According to DFT-PBE, Al₅In₂ (space group R-3m) (+2.4% uniaxial strain along [11-20]) has a computed band-gap energy of 0.00 eV.